- monoclinic C8H10FN3O5 (P2_1): r2SCAN+rVV10 first-neighbor distance r(C–F) 1.39 Å
- InNb6Te3Se5 (P-6): r2SCAN meta-GGA first-neighbor distance r(Nb–Se) 2.58 Å, first-neighbor distance r(Nb–Te) 2.76 Å, first-neighbor distance r(In–Se) 3.40 Å
- triclinic C27H33N3O5 (P1): r2SCAN+rVV10 first-neighbor distance r(H–O) 0.98 Å, first-neighbor distance r(H–N) 1.02 Å, first-neighbor distance r(C–H) 1.08 Å, first-neighbor distance r(C–O) 1.22 Å, first-neighbor distance r(C–N) 1.33 Å, first-neighbor distance r(C–C) 1.34 Å
- tetragonal Ta-V-Fe compound Ta2VFe (P4/mmm): r2SCAN meta-GGA first-neighbor distance r(Ta–Fe) 2.66 Å, first-neighbor distance r(Ta–V) 2.72 Å
- tetragonal Mg-Zr-Ti compound MgZrTi (P4/nmm): r2SCAN meta-GGA first-neighbor distance r(Ti–Ti) 2.88 Å, first-neighbor distance r(Mg–Mg) 3.02 Å, first-neighbor distance r(Zr–Ti) 3.02 Å
- CsLi3At4 (Pm): r2SCAN+rVV10 first-neighbor distance r(Li–At) 2.81 Å, first-neighbor distance r(Cs–At) 3.91 Å
- La5Ir6In11 (Cmmm): r2SCAN meta-GGA first-neighbor distance r(Ir–Ir) 2.64 Å, first-neighbor distance r(Ir–In) 2.70 Å, first-neighbor distance r(La–Ir) 2.87 Å, first-neighbor distance r(La–In) 3.31 Å
- monoclinic Tl4PuS4 (thallium plutonium sulfide) (C2/m): r2SCAN+rVV10 first-neighbor distance r(Pu–S) 2.67 Å, first-neighbor distance r(Tl–S) 2.87 Å
- triclinic C14H13ClN2PdS (P-1): r2SCAN+rVV10 first-neighbor distance r(Pd–Cl) 2.32 Å
- orthorhombic Ag2WO4 (silver tungsten oxide) (Pnnm): r2SCAN meta-GGA first-neighbor distance r(W–O) 1.78 Å, first-neighbor distance r(Ag–O) 2.14 Å
- Sc6RuAl (I4/mmm): r2SCAN meta-GGA first-neighbor distance r(Sc–Al) 2.83 Å, first-neighbor distance r(Sc–Ru) 2.83 Å, first-neighbor distance r(Sc–Sc) 3.26 Å
- ScPtGe (P63mc): r2SCAN meta-GGA first-neighbor distance r(Pt–Ge) 2.53 Å, first-neighbor distance r(Sc–Pt) 2.80 Å
- triclinic RaGa2GeSe6 (P1): r2SCAN+rVV10 first-neighbor distance r(Ge–Se) 2.35 Å, first-neighbor distance r(Ga–Se) 2.37 Å, first-neighbor distance r(Ra–Se) 3.60 Å
- monoclinic Ca-Au-Al compound CaAu2Al3 (C2/m): r2SCAN meta-GGA first-neighbor distance r(Au–Al) 2.48 Å, first-neighbor distance r(Ca–Al) 3.13 Å
- cubic Ni-Ti-Al compound Ni2TiAl (Fm-3m): r2SCAN meta-GGA first-neighbor distance r(Ni–Al) 2.53 Å, first-neighbor distance r(Ni–Ti) 2.53 Å
- rhombohedral NiTe2Br (R-3m): r2SCAN meta-GGA first-neighbor distance r(Ni–Te) 2.56 Å, first-neighbor distance r(Te–Br) 3.34 Å
- tetragonal La2Ni4Ge3P (P4mm): r2SCAN meta-GGA first-neighbor distance r(Ni–P) 2.29 Å, first-neighbor distance r(Ni–Ge) 2.35 Å, first-neighbor distance r(La–Ni) 3.11 Å, first-neighbor distance r(La–Ge) 3.20 Å
- monoclinic FeNiGe (iron nickel germanide) (P2_1/m): r2SCAN meta-GGA first-neighbor distance r(Ni–Ge) 2.37 Å, first-neighbor distance r(Fe–Ge) 2.48 Å
- orthorhombic V-Cu-Zn compound VCuZn (Cmme): r2SCAN meta-GGA first-neighbor distance r(Cu–Cu) 2.53 Å, first-neighbor distance r(V–V) 2.53 Å, first-neighbor distance r(Zn–Zn) 2.53 Å
- NiMn2Ti3(PO4)6 (R3): r2SCAN+U first-neighbor distance r(P–O) 1.48 Å, first-neighbor distance r(Ti–O) 1.87 Å, first-neighbor distance r(Ni–O) 1.98 Å, first-neighbor distance r(Mn–O) 2.16 Å
- monoclinic Mg-Cu-Ga compound Mg2Cu2Ga3 (C2/m): r2SCAN meta-GGA first-neighbor distance r(Cu–Ga) 2.43 Å, first-neighbor distance r(Mg–Cu) 2.70 Å
- orthorhombic V(CN2)F (Cmcm): r2SCAN+rVV10 first-neighbor distance r(C–N) 1.22 Å, first-neighbor distance r(V–F) 2.00 Å
- hexagonal Ba-In compound Ba5In6 (P-6m2): r2SCAN meta-GGA first-neighbor distance r(In–In) 3.01 Å, first-neighbor distance r(Ba–In) 3.51 Å
- triclinic C4H6FKN2O6S (P-1): r2SCAN+rVV10 first-neighbor distance r(O–H) 0.97 Å, first-neighbor distance r(N–H) 1.02 Å, first-neighbor distance r(C–H) 1.09 Å, first-neighbor distance r(C–O) 1.22 Å, first-neighbor distance r(C–F) 1.38 Å, first-neighbor distance r(O–S) 1.46 Å
- monoclinic Ca3Al2N4 (calcium aluminum nitride) (C2/m): r2SCAN meta-GGA first-neighbor distance r(Al–N) 1.85 Å, first-neighbor distance r(Ca–N) 2.37 Å
- tetragonal Ti-Pd-In compound Ti2Pd2In (P4_2/mnm): r2SCAN meta-GGA first-neighbor distance r(Ti–Pd) 2.62 Å, first-neighbor distance r(Pd–In) 2.84 Å
- Mg5Zr4 (I4/mmm): r2SCAN meta-GGA first-neighbor distance r(Zr–Zr) 3.07 Å, first-neighbor distance r(Mg–Mg) 3.08 Å
- LaSc2Au4Al (R-3m): r2SCAN meta-GGA first-neighbor distance r(Au–Al) 2.69 Å, first-neighbor distance r(Sc–Au) 2.77 Å, first-neighbor distance r(La–Au) 3.26 Å
- CaLaPdSi2 (C2/m): r2SCAN meta-GGA first-neighbor distance r(Si–Si) 2.36 Å, first-neighbor distance r(Pd–Si) 2.48 Å, first-neighbor distance r(Ca–Si) 3.07 Å, first-neighbor distance r(La–Pd) 3.16 Å
- monoclinic Sr-Cu-Zn compound SrCuZn (C2/m): r2SCAN meta-GGA first-neighbor distance r(Cu–Zn) 2.54 Å, first-neighbor distance r(Sr–Cu) 3.11 Å
- trigonal LaYCu2Ge2 (lanthanum yttrium copper germanide) (P-3m1): r2SCAN meta-GGA first-neighbor distance r(Cu–Ge) 2.45 Å, first-neighbor distance r(Y–Cu) 3.03 Å, first-neighbor distance r(La–Ge) 3.21 Å
- rhombohedral KTl(BH4)2 (R-3m): r2SCAN meta-GGA first-neighbor distance r(B–H) 1.22 Å, first-neighbor distance r(K–H) 2.73 Å, first-neighbor distance r(Tl–H) 2.87 Å